Calculations on ordered Cs0.5Rb0.5ZnI3 (space group #8) with HSE yield an average distance from Cs to its 11 nearest neighbors of 4.354 Å and an average distance from Rb to its 11 nearest neighbors of 4.305 Å.